We ran r2SCAN+rVV10 on PdPtTe4 [P2/m] and found that its states at the Fermi level per eV per atom of its element (Pd 4d) is 0.39, its states at the Fermi level per eV per atom of its element (Pt 5d) is 0.28, its states at the Fermi level per eV per atom of its element (Te 5s) is 0.036 and its states at the Fermi level per eV per atom of its element (Te 5p) is 0.45. We ran r2SCAN+rVV10 on BiSn4Te5 [I4/m] and found that its states at the Fermi level per eV per atom of its element (Bi 6s) is 0.006, its states at the Fermi level per eV per atom of its element (Bi 6p) is 1.48, its states at the Fermi level per eV per atom of its element (Sn 5s) is 0.014, its states at the Fermi level per eV per atom of its element (Sn 5p) is 0.56, its states at the Fermi level per eV per atom of its element (Te 5s) is 0.073 and its states at the Fermi level per eV per atom of its element (Te 5p) is 0.085. We ran r2SCAN+rVV10 on InSY3 [Cmcm] and found that its states at the Fermi level per eV per atom of its element (Y 4d) is 0.69, its states at the Fermi level per eV per atom of its element (In 5s) is 0.014, its states at the Fermi level per eV per atom of its element (In 5p) is 0.27 and its states at the Fermi level per eV per atom of its element (S 3p) is 0.027. We ran DFT (r2SCAN) on Cu8ZnAl4 [Pmm2] and found that its states at the Fermi level per eV per atom of its element (Cu 3d) is 0.068, its states at the Fermi level per eV per atom of its element (Zn 3d) is 0.008 and its states at the Fermi level per eV per atom of its element (Al 3p) is 0.29.